First-principles data

Task: estimate the r²SCAN result for Ba₂CoNi₄Ge₄ in C2/m, No. 12.
Answer: energy difference ΔE = E(AFM) − E(FM) with both states in the same structure 0.7 meV per magnetic atom, change in E_AFM − EFM per 1% volume expansion 2.00 meV per magnetic atom, FM/AFM ratio of local magnetic moment magnitudes 0.99 and volume expansion with ferromagnetically aligned spins relative to antiferromagnetically aligned spins 0.22 %

Task: estimate the r²SCAN result for ZrFe₄Al₈ in I4/mmm, No. 139.
Answer: energy difference ΔE = E(AFM) − E(FM) with both states in the same structure 19.1 meV per magnetic atom, change in E_AFM − EFM per 1% volume expansion 0.25 meV per magnetic atom, volume expansion with ferromagnetically aligned spins relative to antiferromagnetically aligned spins 0.07 % and FM/AFM ratio of local magnetic moment magnitudes 1.02

Task: estimate the r²SCAN result for orthorhombic MnNiSi.
Answer: energy difference ΔE = E(AFM) − E(FM) with both states in the same structure 56.8 meV per magnetic atom, change in E_AFM − EFM per 1% volume expansion -2.46 meV per magnetic atom, volume expansion with ferromagnetically aligned spins relative to antiferromagnetically aligned spins -0.71 % and FM/AFM ratio of local magnetic moment magnitudes 0.99

Task: estimate the r²SCAN result for Co₃Ni in P6₃/mmc, No. 194.
Answer: energy difference ΔE = E(AFM) − E(FM) with both states in the same structure 132.7 meV per magnetic atom, change in E_AFM − EFM per 1% volume expansion -1.36 meV per magnetic atom, volume expansion with ferromagnetically aligned spins relative to antiferromagnetically aligned spins -0.91 % and FM/AFM ratio of local magnetic moment magnitudes 1.06

Q: What does r²SCAN give for CsMgMnBi₂ in P4₂/mmc, No. 131?
A: The energy difference ΔE = E(AFM) − E(FM) with both states in the same structure is 45.2 meV per magnetic atom, the change in E_AFM − EFM per 1% volume expansion is -2.07 meV per magnetic atom, the volume expansion with ferromagnetically aligned spins relative to antiferromagnetically aligned spins is -0.97 % and the FM/AFM ratio of local magnetic moment magnitudes is 1.00.

Task: estimate the r²SCAN result for LuMnCo in Imma, No. 74.
Answer: energy difference ΔE = E(AFM) − E(FM) with both states in the same structure 61.7 meV per magnetic atom, change in E_AFM − EFM per 1% volume expansion -0.59 meV per magnetic atom, volume expansion with ferromagnetically aligned spins relative to antiferromagnetically aligned spins -0.42 % and FM/AFM ratio of local magnetic moment magnitudes 1.05